When a neutral Co vacancy in TiIrCoAl [P4mm] (32-atom cell, from the pure elements) is calculated with PBEsol, the formation energy is 1.29 eV.
We ran HISS on a (110) film of HfZrAg2 (about 7 Å thick, with Nb for the outermost Zr) and found that its work function is 4.14 eV.
We ran HSE06 on SrPd3Au2 [P6/mmm] and found that its density of states within about 0.4 eV of the Fermi level is 0.331 states/eV per atom.
We ran PBEsol on TlSe-type KInS2 and found that its mean electron effective mass is 0.28 electron masses.
We ran PBEsol on rhombohedral Hf2WTiC4 [R3m] and found that its lowest optical phonon at the zone centre (negative if imaginary) is 83.71 cm⁻¹.
We ran TM on a neutral Ni vacancy (site 2 of 3) in ZrNi5Al4 [P4/mmm] (40-atom cell) and found that its density of states within about 0.4 eV of the Fermi level is 0.589 states/eV per atom.
We ran SOGGA on monoclinic Nb2B3 [C2/c] and found that its density of states within about 0.4 eV of the Fermi level is 0.287 states/eV per atom.
When O_N in tetragonal Y2ScAlN4 [I-4] (25% O doping) is calculated with DD-r²SCANH, the calculated widest gap near the Fermi level is 1.483 eV, the calculated gap between filled and empty levels is 0.523 eV, the net spin moment of the cell is 1 μB and the largest spin moment on one atom is 0.105 μB.
When Ba substituting for Sr (15-fold site) in Sr2GeO4 [Ama2] (1 in 8) is calculated with HSE06, the calculated widest gap near the Fermi level is 5.034 eV and the calculated gap between filled and empty levels is 5.034 eV.
We ran MS2 on tetragonal CaPbMo2O8 [I-4] (remark: doubtful: it includes the strain energy of another functional's geometry) and found that its energy of mixing from CaMoO4 and PbMoO4 in the I41/a structure is 7.745 meV/atom.
We ran SCAN on Cl_F in cubic CaTiF6 [Fm-3m] (1 of 24 replaced) and found that its calculated widest gap near the Fermi level is 3.670 eV and its calculated gap between filled and empty levels is 3.670 eV.
We ran r2SCAN on a hexagonal CoPdNi2(11-20) slab [P-6m2] (thickness t = 6.4 Å) and found that its density of states within about 0.2 eV of the Fermi level is 0.909 states/eV per atom, its spin polarisation near the Fermi level is -74.69 % and its largest spin moment on one atom is 2.152 μB.
When Au substituting for Ag in Mo7Ag [C2/m] (1 in 4) is calculated with HSE06, the density of states within about 0.4 eV of the Fermi level is 0.500 states/eV per atom.
We ran r²SCAN+SOC on neutral N_i in monoclinic Sc3Zr [C2/m] (Sc-rich case, periodic cell with 32 atoms) and found that its formation energy is -4.04 eV.
We ran PBEsol on the (11-20) surface of Y4PdCu2Zn [R-3m] (7.3 Å film) and found that its surface energy is 1.22 J/m².
We ran HSE06 on a sheet of Mn2SnS6 [C2/m] (2 layers) and found that its largest spin moment on one atom is 3.461 μB.